DFT results

## monoclinic Co-Ni compound Co5Ni2 in #12
r²SCAN results
magnetization: 1.65 T
spin polarization at the Fermi level: -67 %

## monoclinic PdAu3I8 (palladium gold iodide) in #12
r2SCAN+rVV10 results
formation energy per atom: -0.07 eV per atom